PET-MAD-S 1.6 (machine-learned potential) predicts that KLaSTe [R3m] (remark: without LO-TO splitting) has a highest optical phonon frequency at Γ of 204 cm^-1.

PBEsol gives ZrTiPbO$_{2}$ [Cmcm] a unit-cell edge length a of 5.042 Å, a lattice parameter b of 11.87 Å, a c-axis length of 5.066 Å, a calculated density of 8.287 g cm⁻³ and a mean nearest-neighbour distance of 2.284 Å.

MS1 gives Er$_{2}$SbO$_{2}$ [I4/mmm] an average volume per atom of 19.2 A^3/atom.

HSE06 gives CaCO$_{3}$ (calcium carbonate) [Imm2] a calculated minimum direct band gap of 7.022 eV.